Relaxed structures from a DFT study of these cases:
- an N vacancy with added H near the interface of SiO2 on the polar faces of GaN
- an N vacancy near the interface of SiO2 on the polar faces of GaN

They can include metastable forms and reference structures, such as a clean host or a free molecule. Learned potentials proposed many of the starting structures, and made any amorphous part.

A periodic cell (Ga79H7N74O73Si33), relaxed in r2SCAN:
266
Lattice="11.4786 0 0 -0.4415 11.4701 0 0.483 -0.349 25.1699" pbc="T T T"
N 2.286 8.856 0.43
N 8.444 7.209 0.499
N 4.582 11.116 0.596
N 9.367 4.182 0.682
N 6.228 4.883 0.724
N 3.197 5.737 0.688
N 0.101 6.486 0.697
N 5.397 8.024 0.661
N 1.872 0.464 0.844
N 0.993 3.469 0.838
N 10.694 9.569 0.824
N 7.711 10.36 0.837
N 10.304 1.188 0.899
N 7.189 1.916 0.868
N 4.079 2.721 0.943
Ga 7.998 5.434 1.238
Ga 10.24 7.74 1.242
Ga 4.058 9.352 1.21
Ga 3.702 0.881 1.346
Ga 11.11 4.744 1.341
Ga 4.97 6.216 1.328
Ga 1.861 7.068 1.252
Ga 7.182 8.555 1.312
Ga 1.012 10.094 1.32
Ga 6.746 0.112 1.385
Ga 8.962 2.428 1.418
Ga 2.744 4.002 1.425
Ga 0.549 1.707 1.503
Ga 5.859 3.167 1.471
Ga 9.44 10.893 1.5
N 8.038 5.492 3.226
N 1.877 7.053 3.237
N 10.237 7.779 3.233
N 4.079 9.321 3.214
N 6.743 0.116 3.347
N 3.66 0.885 3.327
N 11.139 4.73 3.298
N 4.947 6.277 3.259
N 7.174 8.539 3.265
N 1.004 10.072 3.283
N 0.565 1.681 3.424
N 8.936 2.431 3.369
N 5.845 3.156 3.38
N 2.751 3.98 3.359
N 9.403 10.848 3.425
Ga 9.37 4.232 3.915
Ga 6.253 4.979 3.858
Ga 3.195 5.777 3.934
Ga 0.104 6.527 3.9
Ga 8.492 7.264 3.903
Ga 5.401 8.049 3.911
Ga 2.336 8.819 3.928
Ga 1.895 0.378 3.969
Ga 10.27 1.175 4.036
Ga 7.179 1.901 4.003
Ga 4.067 2.675 3.988
Ga 0.984 3.48 3.996
Ga 10.727 9.54 3.955
Ga 7.623 10.31 3.982
Ga 4.533 11.08 3.96
N 6.187 4.968 5.76
N 1.881 0.381 5.924
N 7.172 1.92 5.947
N 4.058 2.684 5.943
N 0.978 3.471 5.93
N 9.371 4.242 5.863
N 3.206 5.768 5.884
N 0.115 6.528 5.874
N 8.494 7.256 5.875
N 5.429 8.043 5.891
N 2.349 8.832 5.893
N 10.732 9.551 5.911
N 7.631 10.304 5.943
N 4.546 11.089 5.927
N 10.266 1.176 5.988
Ga 7.956 5.458 6.343
Ga 5.84 3.22 6.529
Ga 2.738 3.995 6.548
Ga 11.127 4.745 6.538
Ga 4.975 6.259 6.534
Ga 1.895 7.043 6.505
Ga 6.761 0.126 6.577
Ga 3.644 0.886 6.556
Ga 0.584 1.679 6.573
Ga 8.93 2.485 6.566
Ga 10.253 7.779 6.555
Ga 7.197 8.517 6.597
Ga 4.119 9.306 6.573
Ga 1.007 10.078 6.58
Ga 9.408 10.825 6.563
H 7.502 5.199 7.826
N 1.958 7.053 8.437
N 6.801 0.13 8.538
N 3.659 0.899 8.511
N 0.61 1.682 8.532
N 8.925 2.586 8.502
N 5.857 3.232 8.494
N 2.727 4.013 8.494
N 11.146 4.745 8.484
N 5.031 6.261 8.518
N 10.284 7.805 8.507
N 9.443 10.844 8.513
N 7.273 8.462 8.569
N 4.166 9.308 8.552
N 1.033 10.096 8.557
Ga 10.258 1.232 9.034
Ga 0.186 6.542 9.026
Ga 7.195 1.96 9.143
Ga 4.054 2.725 9.065
Ga 2.362 8.805 9.145
Ga 4.573 11.133 9.131
Ga 1.914 0.403 9.231
Ga 0.975 3.475 9.194
Ga 3.234 5.772 9.172
Ga 5.508 8.015 9.218
Ga 10.755 9.555 9.219
Ga 7.706 10.295 9.188
Ga 9.359 4.412 9.25
Ga 6.237 4.964 9.275
Ga 8.596 7.114 9.324
N 10.248 1.195 10.912
N 4.018 2.764 10.949
N 0.246 6.53 10.898
N 7.15 1.958 11.093
N 3.261 5.772 11.093
N 2.4 8.808 11.094
N 7.761 10.364 11.138
N 4.559 11.155 11.116
N 0.934 3.44 11.218
N 9.404 4.2 11.184
N 5.514 8.052 11.24
N 1.949 0.417 11.293
N 6.253 4.958 11.277
N 8.557 7.299 11.313
N 10.821 9.502 11.257
Ga 4.156 9.343 11.485
Ga 6.825 0.161 11.716
Ga 3.769 1.052 11.742
Ga 0.454 1.586 11.711
Ga 8.942 2.415 11.712
Ga 5.747 3.111 11.748
Ga 11.152 4.851 11.67
Ga 10.395 7.617 11.741
Ga 9.56 10.914 11.694
Ga 2.751 4.006 11.793
Ga 8.058 5.464 11.83
Ga 1.929 7.007 11.79
Ga 7.294 8.628 11.939
Ga 1.121 10.044 11.921
Ga 4.935 6.28 11.975
O 10.691 6.042 13.122
O 10.965 0.323 13.207
O 4.899 2.054 13.217
H 2.773 3.969 13.318
H 1.747 6.929 13.301
O 6.664 -0.14 13.463
O 8.929 1.968 13.47
O 8.209 5.311 13.62
O 7.371 8.943 13.733
O 1.479 9.761 13.668
O 4.809 6.372 13.799
Si 9.833 0.915 14.284
Si 9.638 5.581 14.288
Si 7.071 10.373 14.437
Si 4.973 2.44 14.821
O 8.51 11.109 14.786
O 6.076 3.649 14.883
O 3.188 8.093 14.924
O 10.15 4.242 15.008
Si 2.396 9.504 14.952
O 3.547 10.663 14.965
Si 3.942 6.677 15.132
O 3.52 2.93 15.33
O 2.818 5.498 15.335
O 9.652 6.833 15.316
O 10.598 1.669 15.494
O 0.993 3.496 15.705
O 6.097 10.265 15.742
O 5.433 1.218 15.76
Si 2.502 4.031 15.941
Si 10.907 3.193 15.967
Si 4.73 11.1 15.993
O 7.383 5.849 16.061
Si 6.794 4.32 16.178
O 1.539 9.575 16.309
O 4.797 6.783 16.547
Si 8.532 6.953 16.463
O 7.918 3.297 16.72
O 8.188 8.529 16.671
O 10.501 9.883 16.859
O 5.635 4.441 17.313
O 10.364 3.335 17.506
O 2.647 4.111 17.526
Si 0.494 9.601 17.512
Si 9.022 9.661 17.495
O 4.209 10.819 17.497
O 8.111 10.985 17.692
Si 5.28 5.933 17.866
O 9.127 6.483 17.893
Si 8.827 3.202 18.069
O 0.521 8.175 18.304
O 0.908 10.803 18.538
O 6.607 6.432 18.702
O 8.566 1.823 18.852
Si 2.753 4.873 18.927
O 4.071 5.824 18.928
Si 4.865 -0.168 19.028
Si 8.003 0.318 19.005
O 9.379 9.203 19.017
O 6.411 0.276 19.147
O 8.364 4.367 19.108
Si 8.14 5.976 19.078
O 1.461 5.81 19.194
O 3.983 1.171 19.285
Si 0.99 7.306 19.592
O 2.897 3.669 19.975
O 4.016 10.056 20.009
Si 1.186 -0.129 20.066
O 2.263 8.053 20.248
O 1.633 1.412 20.285
Si 3.114 2.108 20.294
Si 9.428 10.109 20.367
O 8.136 11.073 20.35
O 8.595 6.628 20.476
O 10.685 11.116 20.487
O 11.232 7.132 20.648
Si 2.862 9.386 20.945
O 1.672 10.476 21.063
Si 9.776 7.369 21.302
O 9.49 8.956 21.484
O 3.944 2.191 21.675
O 5.353 0.035 22.314
O 3.237 8.946 22.472
Si 4.825 1.465 22.796
O 9.671 6.757 22.828
O 5.729 8.957 23.371
O 4.909 4.469 23.48
O 11.055 4.577 23.523
O 2.314 5.044 23.524
O 1.113 7.644 23.493
O 6.036 2.231 23.566
O 9.77 2.215 23.604
O 8.355 4.404 23.612
O 6.97 6.56 23.636
O 1.116 1.192 23.722
O 7.783 -0.251 23.791
O 4.269 6.908 23.779
O 8.309 8.636 23.821
Si 2.272 8.703 23.774
O 9.909 10.646 23.816
Ga 5.596 10.692 23.764
O 3.695 1.004 23.938
Ga 6.592 4.001 23.942
Ga 0.748 5.894 23.904
Si 8.523 7.052 23.93
O 1.608 10.194 23.872
Si 9.782 3.756 24.027
Ga 10.852 0.886 24.094
Si 3.761 5.38 24.06
Si 5.729 7.56 24.059
Si 8.441 10.169 24.236
Si 2.298 0.271 24.252
H 7.654 1.516 25.012
H 1.486 3.055 24.985
H 11.122 9.35 24.979
H 4.619 2.391 25.097

A periodic cell (Ga79H7N74O73Si33, charge -2), relaxed in r2SCAN:
266
Lattice="11.4786 0 0 -0.4415 11.4701 0 0.483 -0.349 25.1699" pbc="T T T"
N 2.312 8.887 0.415
N 8.475 7.25 0.484
N 4.611 11.153 0.582
N 9.399 4.219 0.655
N 6.263 4.921 0.7
N 3.233 5.77 0.68
N 0.134 6.518 0.683
N 5.425 8.059 0.651
N 1.908 0.506 0.833
N 7.215 1.958 0.848
N 1.032 3.506 0.818
N 10.729 9.614 0.801
N 7.741 10.402 0.811
N 10.337 1.225 0.875
N 4.122 2.762 0.934
Ga 8.032 5.472 1.235
Ga 10.279 7.782 1.233
Ga 4.088 9.388 1.212
Ga 3.739 0.924 1.35
Ga 11.143 4.777 1.335
Ga 5.01 6.246 1.337
Ga 1.895 7.098 1.254
Ga 7.211 8.596 1.308
Ga 1.046 10.133 1.321
Ga 6.777 0.155 1.38
Ga 8.991 2.467 1.404
Ga 2.78 4.038 1.428
Ga 0.58 1.749 1.494
Ga 5.899 3.219 1.483
Ga 9.471 10.932 1.487
N 8.085 5.54 3.2
N 1.924 7.09 3.224
N 10.287 7.825 3.203
N 7.206 8.586 3.243
N 4.115 9.36 3.202
N 6.776 0.163 3.328
N 3.703 0.93 3.314
N 8.97 2.472 3.338
N 11.183 4.771 3.274
N 5 6.308 3.26
N 1.047 10.116 3.271
N 0.602 1.728 3.404
N 5.892 3.219 3.381
N 2.79 4.024 3.351
N 9.438 10.893 3.4
Ga 9.409 4.277 3.911
Ga 6.328 5.035 3.92
Ga 3.247 5.818 3.947
Ga 0.145 6.567 3.895
Ga 8.537 7.311 3.892
Ga 5.441 8.084 3.917
Ga 2.375 8.854 3.929
Ga 10.761 9.585 3.946
Ga 1.934 0.428 3.962
Ga 10.303 1.224 4.025
Ga 7.217 1.949 4.005
Ga 4.115 2.725 3.99
Ga 1.02 3.527 4.001
Ga 7.658 10.355 3.975
Ga 4.571 11.12 3.961
N 9.441 4.269 5.816
N 6.308 5.037 5.814
N 8.559 7.345 5.823
N 1.925 0.436 5.904
N 7.212 1.964 5.93
N 4.111 2.733 5.922
N 1.026 3.517 5.927
N 3.268 5.813 5.886
N 0.166 6.574 5.851
N 5.469 8.079 5.881
N 2.392 8.862 5.883
N 10.778 9.616 5.888
N 7.665 10.361 5.919
N 4.582 11.125 5.916
N 10.307 1.224 5.959
Ga 3.692 0.941 6.547
Ga 2.793 4.038 6.545
Ga 11.154 4.794 6.544
Ga 8.119 5.545 6.523
Ga 1.937 7.07 6.523
Ga 10.309 7.835 6.545
Ga 9.439 10.884 6.547
Ga 6.798 0.179 6.579
Ga 0.614 1.724 6.567
Ga 8.967 2.539 6.565
Ga 5.898 3.28 6.564
Ga 5.054 6.283 6.578
Ga 7.241 8.565 6.575
Ga 4.162 9.336 6.578
Ga 1.058 10.126 6.552
H 7.637 4.786 7.868
N 6.821 0.155 8.528
N 3.679 0.917 8.49
N 0.628 1.722 8.53
N 8.94 2.58 8.491
N 5.81 3.177 8.489
N 2.758 4.051 8.475
N 11.115 4.797 8.475
N 5.121 6.235 8.548
N 1.985 7.061 8.456
N 10.387 7.915 8.483
N 7.291 8.525 8.534
N 4.197 9.315 8.548
N 1.094 10.147 8.511
N 9.456 10.914 8.49
Ga 10.261 1.288 9.05
Ga 0.188 6.565 9.044
Ga 7.196 1.998 9.149
Ga 4.062 2.746 9.069
Ga 0.98 3.566 9.115
Ga 8.623 7.085 9.098
Ga 2.385 8.825 9.131
Ga 10.802 9.661 9.135
Ga 4.597 11.153 9.11
Ga 1.955 0.434 9.182
Ga 9.141 4.512 9.218
Ga 3.314 5.794 9.179
Ga 5.555 7.999 9.219
Ga 7.722 10.329 9.173
Ga 6.459 4.895 9.352
N 10.296 1.237 10.964
N 4.029 2.789 10.957
N 0.187 6.58 10.965
N 7.159 1.976 11.118
N 0.988 3.533 11.099
N 3.251 5.824 11.102
N 2.393 8.846 11.081
N 10.836 9.617 11.131
N 7.758 10.391 11.12
N 4.562 11.178 11.085
N 9.403 4.224 11.157
N 1.972 0.451 11.277
N 8.538 7.32 11.264
N 5.51 8.065 11.251
Ga 10.326 7.807 11.449
Ga 0.56 1.724 11.456
N 6.209 4.971 11.485
Ga 4.162 9.366 11.452
Ga 6.823 0.176 11.713
Ga 3.792 1.076 11.733
Ga 8.953 2.457 11.747
Ga 11.139 4.84 11.679
Ga 9.539 10.942 11.709
Ga 5.752 3.143 11.791
Ga 2.769 4.053 11.768
Ga 8.061 5.478 11.838
Ga 1.907 7.046 11.806
Ga 7.294 8.645 11.915
Ga 1.105 10.082 11.887
Ga 4.917 6.294 12.036
O 4.855 2.003 13.227
O 10.697 -0.053 13.349
H 2.732 3.98 13.295
H 1.788 6.986 13.319
O 11.084 5.414 13.409
O 6.114 11.255 13.441
O 8.922 1.904 13.488
O 8.388 5.279 13.602
O 1.393 9.683 13.632
O 7.374 8.946 13.723
O 4.699 6.449 13.864
Si 9.712 0.782 14.343
Si 9.796 5.362 14.355
Si 6.95 10.327 14.454
Si 4.915 2.38 14.822
O 6.054 3.555 14.917
Si 2.267 9.475 14.95
O 3.412 10.64 14.94
O 8.25 11.16 15.001
O 3.034 8.062 15.108
Si 3.836 6.658 15.203
O 3.455 2.885 15.311
O 9.921 4.093 15.343
O 9.746 6.696 15.324
O 2.737 5.447 15.393
O 10.583 1.52 15.51
O 5.917 10.13 15.711
O 5.346 1.146 15.768
O 0.909 3.417 15.801
Si 2.429 3.961 15.955
Si 4.602 11.032 15.971
Si 10.837 3.016 16.082
O 7.403 5.723 16.061
Si 6.785 4.21 16.212
O 1.382 9.651 16.28
Si 8.581 6.816 16.425
O 4.73 6.718 16.608
O 8.177 8.388 16.641
O 7.835 3.145 16.824
O 10.376 9.894 16.898
O 5.606 4.369 17.326
O 2.661 3.998 17.539
Si 0.384 9.626 17.511
Si 8.902 9.569 17.493
O 4.078 10.773 17.483
O 10.322 3.047 17.649
O 7.923 10.838 17.742
Si 5.246 5.848 17.893
O 9.12 6.367 17.894
Si 8.764 3.046 18.154
O 0.467 8.197 18.305
O 0.815 10.822 18.54
O 6.588 6.335 18.721
Si 2.699 4.803 18.916
Si 4.718 -0.188 19.002
O 8.442 1.69 18.961
O 4.051 5.703 18.979
O 9.278 9.108 19.015
Si 7.856 0.193 19.055
O 1.417 5.782 19.072
Si 8.127 5.878 19.078
O 6.265 0.211 19.183
O 3.856 1.172 19.231
O 8.348 4.268 19.156
Si 0.952 7.26 19.539
O 2.714 3.621 20.006
O 3.842 10.071 20.005
Si 1.066 -0.191 20.088
O 2.247 7.946 20.221
Si 3.031 2.072 20.309
O 1.588 1.308 20.409
Si 9.332 10.032 20.352
O 7.984 10.916 20.387
O 10.536 11.113 20.431
O 8.585 6.553 20.471
O 11.217 7.051 20.615
Si 2.745 9.313 20.93
O 1.455 10.286 21.051
Si 9.768 7.305 21.282
O 9.505 8.893 21.466
O 3.966 2.189 21.621
O 5.348 0.043 22.315
O 3.208 8.917 22.438
Si 4.845 1.491 22.769
O 9.676 6.745 22.823
O 5.735 8.986 23.36
O 6.068 2.261 23.509
O 4.926 4.487 23.47
O 11.085 4.606 23.494
O 2.341 5.092 23.51
O 1.098 7.69 23.504
O 9.81 2.248 23.571
O 8.376 4.412 23.581
O 6.995 6.595 23.627
O 1.145 1.218 23.701
O 7.804 -0.223 23.758
O 4.301 6.932 23.767
Si 2.281 8.727 23.778
O 8.337 8.672 23.794
Ga 5.616 10.722 23.766
O 9.929 10.683 23.778
O 3.713 1.078 23.922
Ga 6.616 4.026 23.933
Ga 0.769 5.926 23.904
Si 8.545 7.089 23.928
O 1.672 10.242 23.852
Si 9.81 3.787 24.006
Ga 10.882 0.918 24.083
Si 3.79 5.41 24.059
Si 5.752 7.592 24.057
Si 2.334 0.317 24.249
Si 8.466 10.205 24.215
H 7.672 1.562 24.993
H 1.529 3.095 24.966
H 11.16 9.391 24.955
H 4.658 2.43 25.089

A periodic cell (Ga79H7N74O73Si33, charge -2), relaxed in r2SCAN:
266
Lattice="11.4786 0 0 -0.4415 11.4701 0 0.483 -0.349 25.1699" pbc="T T T"
N 2.323 8.881 0.409
N 8.485 7.239 0.488
N 4.624 11.15 0.578
N 9.414 4.211 0.659
N 6.278 4.917 0.708
N 3.251 5.768 0.69
N 0.144 6.514 0.682
N 5.438 8.053 0.661
N 1.924 0.495 0.827
N 7.222 1.955 0.846
N 1.055 3.497 0.806
N 10.741 9.598 0.798
N 7.752 10.393 0.812
N 10.353 1.21 0.863
N 4.148 2.758 0.935
Ga 8.047 5.464 1.24
Ga 1.906 7.095 1.249
Ga 10.286 7.771 1.237
Ga 4.098 9.386 1.205
Ga 3.754 0.921 1.343
Ga 11.167 4.768 1.318
Ga 7.225 8.589 1.312
Ga 1.057 10.125 1.315
Ga 6.787 0.149 1.374
Ga 9.006 2.448 1.385
Ga 2.803 4.03 1.422
Ga 5.029 6.24 1.35
Ga 0.596 1.74 1.477
Ga 5.918 3.221 1.498
Ga 9.486 10.918 1.48
N 8.108 5.527 3.219
N 1.934 7.088 3.219
N 10.289 7.812 3.214
N 4.126 9.36 3.195
N 6.791 0.162 3.323
N 3.722 0.935 3.308
N 8.99 2.445 3.319
N 2.821 4.019 3.345
N 11.215 4.762 3.258
N 5.029 6.299 3.284
N 7.226 8.577 3.255
N 1.054 10.108 3.265
N 0.624 1.717 3.385
N 5.921 3.232 3.402
N 9.456 10.873 3.392
Ga 9.45 4.24 3.864
Ga 3.256 5.82 3.939
Ga 0.157 6.561 3.89
Ga 8.547 7.303 3.909
Ga 5.45 8.094 3.918
Ga 2.385 8.854 3.925
Ga 1.954 0.42 3.956
Ga 10.332 1.2 4.005
Ga 7.239 1.943 4.004
Ga 4.143 2.723 3.997
Ga 1.053 3.51 3.979
Ga 6.357 5.037 3.954
Ga 10.775 9.571 3.957
Ga 7.673 10.356 3.973
Ga 4.584 11.122 3.957
N 9.498 4.204 5.768
N 0.16 6.568 5.849
N 1.95 0.426 5.89
N 10.347 1.186 5.931
N 7.238 1.97 5.932
N 4.168 2.752 5.931
N 1.073 3.499 5.897
N 6.374 5.06 5.9
N 3.28 5.828 5.871
N 8.541 7.306 5.87
N 5.468 8.103 5.875
N 2.391 8.867 5.871
N 10.775 9.579 5.902
N 7.675 10.362 5.915
N 4.593 11.14 5.904
Ga 8.193 5.475 6.391
Ga 9.019 2.468 6.536
Ga 2.828 4.046 6.532
Ga 11.215 4.768 6.497
Ga 1.934 7.084 6.519
Ga 6.802 0.185 6.58
Ga 3.704 0.957 6.556
Ga 0.645 1.709 6.568
Ga 5.944 3.288 6.598
Ga 5.04 6.33 6.583
Ga 10.29 7.81 6.581
Ga 7.225 8.586 6.589
Ga 4.149 9.364 6.572
Ga 1.056 10.126 6.566
Ga 9.453 10.868 6.56
H 8.567 5.135 7.924
N 2.819 4.084 8.44
N 11.213 4.772 8.426
N 1.907 7.104 8.444
N 6.803 0.234 8.518
N 3.703 1.008 8.48
N 0.662 1.723 8.493
N 9.008 2.462 8.462
N 5.993 3.412 8.539
N 4.996 6.372 8.523
N 10.172 7.776 8.531
N 7.192 8.645 8.537
N 4.134 9.398 8.528
N 1.032 10.144 8.507
N 9.455 10.883 8.49
Ga 10.376 1.206 9.146
Ga 4.162 2.839 9.061
Ga 9.547 4.156 9.141
Ga 0.142 6.569 9.067
Ga 2.344 8.865 9.146
Ga 4.577 11.221 9.121
Ga 7.232 2.038 9.18
Ga 1.089 3.516 9.154
Ga 3.24 5.845 9.171
Ga 5.455 8.119 9.225
Ga 10.746 9.593 9.153
Ga 7.697 10.414 9.194
Ga 1.952 0.465 9.26
Ga 8.3 7.207 9.329
Ga 6.393 5.253 9.384
N 4.062 2.839 10.931
N 10.358 1.259 11.017
N 1.034 3.61 11.043
N 9.395 4.262 11.033
N 0.176 6.617 10.966
N 7.184 2.021 11.126
N 3.266 5.882 11.076
N 2.397 8.864 11.085
N 10.828 9.627 11.124
N 7.741 10.423 11.124
N 4.577 11.234 11.069
N 1.995 0.457 11.236
N 8.532 7.363 11.335
N 5.495 8.127 11.256
N 6.23 5.035 11.404
Ga 10.342 7.838 11.516
Ga 4.147 9.442 11.481
Ga 6.818 0.22 11.737
Ga 3.752 1.12 11.716
Ga 2.767 4.096 11.744
Ga 11.194 4.841 11.653
Ga 9.544 10.982 11.713
Ga 9.015 2.431 11.755
Ga 5.762 3.182 11.758
Ga 8.075 5.498 11.821
Ga 1.911 7.076 11.803
Ga 1.112 10.143 11.868
Ga 4.904 6.35 12.019
Ga 7.263 8.714 11.96
Ga 0.611 1.841 12.137
O 4.873 2.027 13.191
H 2.889 4.104 13.264
H 1.778 6.939 13.309
O 11.008 5.462 13.352
O 6.024 11.181 13.422
O 8.852 1.855 13.483
O 10.033 11.184 13.453
O 8.358 5.14 13.557
O 1.34 9.624 13.603
O 7.353 8.945 13.769
O 4.693 6.434 13.851
Si 9.754 5.321 14.329
Si 9.614 0.731 14.373
Si 6.87 10.317 14.488
Si 4.889 2.373 14.792
O 6.027 3.547 14.909
Si 2.212 9.447 14.924
O 3.324 10.643 14.933
O 3.021 8.051 15.085
O 8.078 11.222 15.102
Si 3.812 6.641 15.185
O 3.433 2.876 15.284
O 9.924 4.071 15.321
O 9.666 6.672 15.269
O 2.709 5.433 15.38
O 10.515 1.476 15.52
O 5.305 1.126 15.731
O 5.808 10.079 15.712
O 0.888 3.384 15.819
Si 2.404 3.939 15.939
O 7.359 5.704 16.036
Si 4.521 11.024 15.957
Si 10.817 2.97 16.061
Si 6.754 4.189 16.206
O 1.328 9.597 16.262
Si 8.534 6.796 16.401
O 4.702 6.693 16.597
O 8.138 8.367 16.636
O 7.814 3.132 16.81
O 10.333 9.881 16.907
O 5.585 4.346 17.33
O 2.658 3.985 17.524
Si 8.859 9.544 17.494
Si 0.346 9.605 17.502
O 4.01 10.789 17.479
O 10.298 3.026 17.633
O 7.871 10.801 17.756
Si 5.222 5.828 17.884
O 9.092 6.34 17.863
Si 8.745 3.024 18.138
O 0.429 8.182 18.308
O 0.794 10.801 18.528
O 6.568 6.317 18.709
O 8.415 1.669 18.949
Si 2.679 4.786 18.901
Si 4.683 -0.189 18.993
O 4.031 5.688 18.977
O 9.236 9.078 19.015
Si 7.821 0.176 19.055
O 8.329 4.246 19.144
O 1.395 5.767 19.057
Si 8.108 5.855 19.058
O 6.231 0.2 19.184
O 3.832 1.173 19.236
Si 0.931 7.242 19.529
O 2.679 3.61 20.002
O 3.814 10.066 19.997
Si 1.041 -0.214 20.077
O 2.23 7.928 20.209
Si 3.001 2.064 20.311
Si 9.301 10.012 20.344
O 1.564 1.285 20.413
O 7.958 10.905 20.391
O 10.51 11.087 20.419
O 8.575 6.529 20.453
O 11.205 7.034 20.617
Si 2.723 9.297 20.914
O 1.427 10.261 21.045
Si 9.75 7.287 21.267
O 9.478 8.874 21.462
O 3.939 2.182 21.626
O 5.352 0.044 22.307
O 3.204 8.901 22.421
Si 4.843 1.491 22.759
O 9.666 6.728 22.813
O 5.736 8.983 23.371
O 6.072 2.26 23.496
O 4.935 4.484 23.48
O 11.095 4.599 23.499
O 2.351 5.088 23.527
O 1.098 7.687 23.505
O 9.821 2.239 23.578
O 8.386 4.405 23.591
O 6.997 6.584 23.634
O 1.158 1.21 23.697
O 7.813 -0.231 23.761
O 4.308 6.93 23.774
Si 2.289 8.72 23.767
O 8.339 8.658 23.804
O 1.684 10.235 23.846
Ga 5.623 10.724 23.756
O 9.938 10.668 23.774
O 3.728 1.072 23.928
Ga 6.624 4.019 23.933
Ga 0.775 5.925 23.899
Si 8.55 7.075 23.927
Si 9.821 3.78 24.008
Ga 10.895 0.903 24.069
Si 3.801 5.408 24.068
Si 5.76 7.587 24.064
Si 2.348 0.308 24.244
Si 8.474 10.194 24.214
H 7.665 1.564 24.991
H 1.557 3.089 24.954
H 11.172 9.367 24.951
H 4.699 2.427 25.089
